{"formula": "monoclinic hafnium(IV) oxide", "case": "zirconium at the hafnium position adjacent to barium at the hafnium position (Zr_Hf–Ba_Hf), -1 charge state, S = 1/2, symmetry close to C1", "xc": "r2SCAN on HSE06 geometries", "remark": "this charge is never the stable one", "net spin magnetization summed over all Ba sites [electrons]": 0.03, "net spin magnetization summed over all Hf sites [electrons]": -0.02, "net spin magnetization summed over all O sites [electrons]": 1.00, "net spin magnetization summed over all Zr sites [electrons]": 0.00}